Computed values

compound; space group; system; theory; remark; result
Ir₃La₂MnSi₄; P4̄m2; neutral iridium vacancy defect (4-fold site), supercell size: 30 atoms, reference: pure elements; HSE06 hybrid DFT; doubtful: it includes the strain energy of another functional's geometry; formation energy E_f 2.5 eV
Co₃PdTi₄; R3̄m; -; MACE-MPA-0 (machine-learned potential); -; lowest optical phonon frequency at Γ (imaginary shown as negative) 71.20 cm⁻¹
ZrCu5Al7; C2; neutral Cu-on-Al antisite (next to 6 Al and 4 Cu), 26-atom cell; HSE06 hybrid DFT; -; DOS within ~0.4 eV of EF 0.216 states/eV per atom
Ag₄In₂Zn; C2/m; -; WC; -; DOS within ~0.2 eV of EF 0.306 states/eV per atom